Compound; Symmetry; Theory; Result
MnRh5Se8; F-43m; r2SCAN meta-GGA; "nearest neighbours (Rh–Se) 2.46 Å; nearest neighbours (Mn–Se) 2.47 Å"
Sr4PdZn; C2/c; r2SCAN meta-GGA; "elastic constant (C44) 4.6 GPa; elastic constant (C55) 8.6 GPa; elastic constant (C66) 0.2 GPa; elastic constant (C15) 0.4 GPa; elastic constant (C25) 2.8 GPa; elastic constant (C35) 3.2 GPa"
CuSc8Te3; Pm; r2SCAN meta-GGA; formation energy -0.74 eV/atom
AcCaN4Tc; P2_1/m; r²SCAN shifted to the HSE06 gap; "refractive index at 589 nm (along b) 2.60; refractive index at 589 nm (at 15° from a) 2.73; refractive index at 589 nm (at 35° from c) 2.82"
Ca3Mg2Ga; Cmmm; r2SCAN meta-GGA; "colour CIELAB (L*) 81; colour CIELAB (a*) -1; colour CIELAB (b*) 1; colour CIELAB (C*) 1"
Li4O6OsSc; C2; HSE06 hybrid DFT; computed least direct gap 2.90 eV
CoGa2Rh4Zn; P4/mmm; r2SCAN meta-GGA; "field gradient Vzz (Co) -13.3 ×10²¹ V/m²; field gradient's asymmetry (Co) 0.00; quadrupole coupling size (Co) 135 MHz; highest NQR line (Co) 28.9 MHz; field gradient Vzz (Rh) 1.37 ×10²¹ V/m²; field gradient's asymmetry (Rh) 0.17"
PmSe4TbTl2; P2/m; r²SCAN+rVV10; "mean Bader charge (Tl) 0.57 e; mean Bader charge (Pm) 1.85 e; mean Bader charge (Tb) 1.87 e; mean Bader charge (Se) -1.22 e"
Ag6AsCl12; R-3; r²SCAN+rVV10; formation energy -0.65 eV/atom
CuHfIrMg; F-43m; r2SCAN meta-GGA; "reflectance (450 nm) 39 %; reflectance (550 nm) 40 %; reflectance (633 nm) 42 %; reflectance (650 nm) 44 %"
NaEu3(SO4)4; Pm; r2SCAN meta-GGA; "mean Bader basin volume (Na) 9.3 Å³; mean Bader basin volume (Eu) 16.9 Å³; mean Bader basin volume (S) 3.3 Å³; mean Bader basin volume (O) 13.9 Å³"
orthorhombic Re2U; -; r2SCAN meta-GGA; formation energy -0.03 eV/atom